formula	symmetry	case	theory	calculated E$_g$ [eV]
TaW$_2$MoN$_4$	P$\bar{6}$m2, #187	(11$\bar{2}$0) slab, d$_{slab}$ = 4.3 Å	r²SCAN	0.00
SrEu2Ag6Si6	Fmmm	-	PBEsol	0.00
WRu$_5$	P$\bar{6}$2m, #189	(10$\bar{1}$0) slab, d$_{slab}$ = 12.2 Å	HSE12s	0.00
SrLaIn	P63/mmc	(11-20) surface, 11.2 Å film	HSE06	0.00
RbK3Na2As2	P3m1	(11-20) surface, thickness t = 10.6 Å	HISS	0.74
Cd$_2$SnSiP$_4$	I$\bar{4}$, #82	-	HISS	2.39
Ca$_2$Cd$_2$P$_3$	C2/m, #12	-	HSE06	1.28
Hf$_3$S$_2$Se$_2$Te$_2$	C2, #5	-	HSE06+D3	0.82
BiAsS$_3$	Pnma, #62	(010) slab, d$_{slab}$ = 3.8 Å	HISS	3.25
SrNi$_2$In$_2$	-	(001)-oriented slab, slab thickness of about 10 Å, indexed in the ordered cell, In atoms nearest the surface replaced with Sn	HSE06	0.00
AsBa6Br4Cl2Sb	I4/mmm	-	HSE06	1.57
Hf$_2$ZrNbN$_3$	R3m, #160	(11$\bar{2}$0) slab, d$_{slab}$ = 7.9 Å	HSE06	0.00